Computed values

crystal  space group  system  functional  ionization potential [eV]
Al$_3$O$_6$V  #2  (1$\bar{1}$0)-oriented surface  r2SCAN+U  4.93
BO  #166  (0001)-oriented surface  r2SCAN+rVV10  6.72
BiAl(BO3)2  R-3  (10-14) surface  r²SCAN  6.74
BaO$_2$TeZr  #99  (110)-oriented surface  r²SCAN  4.95